DFT results

The reaction O-H* + Ta(NtBu)(NMe2)3 → O-Ta(NHtBu)(NMe2)3* (Ta(NtBu)(NMe2)3 = (tert-butylimido)tris(dimethylamido)tantalum) at a full inhibitor layer of (dimethylamino)trimethylsilane (bound by SiMe3(NMe2) + H* → SiC3H9* + C2H7N; 0.7 per nm²) on methylated amorphous SiO<sub>2</sub> as a model for SiOCH, with 2.8 Si–CH<sub>3</sub> nm⁻² and 1.4 OH nm⁻² (1.45 nm² cell, gas at 10 Pa) was studied in transition-state theory on r²SCAN+rVV10 (remark: not checked against measurements; one patch of a glass that a learned potential made; the product can fall back, so it assumes a further step that takes 1 s; the slab may have a lower form; with estimated vibrations), where its log10 of the net rate per site in s⁻¹ at 150 °C, for this reaction in the absence of competing ones equals -3.9, its log10 of the net rate per site in s⁻¹ at 250 °C, for this reaction in the absence of competing ones equals -5.4 and its log10 of the net rate per site in s⁻¹ at 350 °C, for this reaction in the absence of competing ones equals -7.4.
the reaction Ru(PhEt)(chd)* → Ru(cyclo[C(CHCH3)CHCHCHCHCH])(chd)* + H* on Ru(0001) precovered with 0.6 PhEt per nm² (1.59 nm² cell, PhEt: ethylbenzene, chd: 1,3-cyclohexadiene) was studied in optB88-vdW//rev-vdW-DF2 (remark: the same calculation in rev-vdW-DF2 missed its lab check on clean surfaces' barriers; any barrier to entering the layer is left out), where its TS energy vs. gas-phase reactant equals -1.22 eV.
An O atom (bonded to 1 In, 1 Ga and 1 Zn; 3.59 Å from the defect) at an O vacancy (charge +2; the missing O was bonded to 2 In and 1 Zn; nearest metals Zn at 2.4 Å, Zn at 2.8 Å, In at 2.9 Å, Ga at 3.9 Å and Zn at 4.0 Å) in low-density non-crystalline InGaZnO<sub>4</sub> (mass density 4.75 g/cm³) was studied in LAK on r²SCAN geometries (remark: such values missed their lab check; a learned potential made the glass; includes a lasting rearrangement of the glass), where its C_Q (e²qQ/h) of ¹⁷O equals 5.61 MHz.
Within transition-state theory on ωB97M-V//r²SCAN+rVV10, tetrakis(dimethylamido)hafnium adsorbed on a full inhibitor layer of acetylacetone (enol) (bound by Hacac + OH* → C5H7O2* + H2O; 3.3 per nm²), less one molecule per cell, on amorphous HfO2 with 6.7 OH per nm² (1.19 nm² cell, gas at 10 Pa) (remark: not checked against measurements; one patch of a glass that a learned potential made; with estimated vibrations) is found to have a log10 of the equilibrium fractional coverage by the intact molecule at 250 °C, ignoring reactions of -7.8.
Within PBEsol on HSE06 geometries, substitutional In (InSi) in diamond cubic elemental silicon (space group Fd-3m) (charge 0, spin 1/2, about Cs symmetry, nucleus: Si with 4 Si at 2.33 to 2.36 Å, 2.33 Å from the atom with the most spin) (remark: the cell is far too small for this state; the isotropic part lacks core polarization) is found to have a ²⁹Si Fermi contact term of 1.42 MHz and an anisotropic HF interaction constant b for ²⁹Si (defined by A∥ = a + 2b) of -1.83 MHz.
Within rev-vdW-DF2, Si in place of one Pd atom 3.9 Å below the Pd(100) surface is found to have a z(Si) − z(top atoms of clean surface) of -3.85 Å, a deviation of the silicon atom from the regular lattice position of 0.03 Å, a minimum Si–Pd interatomic distance of 2.66 Å, a q<sub>Bader</sub>(Si) of 0.70 e and a maximum host-atom displacement of 0.07 Å.
Within DFT (PBEsol), Ge/Ti co-doped tetragonal ZrO<sub>2</sub> (P42/nmc) with 3.12% Ge and 3.12% Ti on the cation sites (stress-free, one quasi-random Zr30GeTiO64 cell) (remark: not checked against measurements; the cell is held, and may deform if free) is found to have an average high-frequency dielectric constant ε<sub>∞</sub> of 5.59.
Indium vacancies in zinc-blende indium(III) arsenide (space group F-43m) (charge -3, no free-carrier scattering, 1e20 defects/cm³, 300 K, relaxation-time approximation) was studied in HSE06 (partly with r²SCAN force constants) + T-matrix and Boltzmann transport (remark: the same calculation in r2SCAN missed its lab check on dopants that give free carriers; the defect's scattering is probably a little low; from a small supercell, whose images affect the defect strongly; a lower structure may have been missed; this charge state may not be the stable one), where its phonon frequency at 50% cumulative lattice thermal conductivity equals 0.73 THz and its phonon mean free path Λ corresponding to a normalized cumulative thermal conductivity of 50% equals 410 nm.
CH<sub>2</sub>C(C)O* dissociation to CHC(C)O* + H* at the (321) surface of molybdenum was studied in rev-vdW-DF2 (remark: this method missed its lab check), where its intrinsic activation energy of the surface step, from the adsorbed reactant equals 0.50 eV.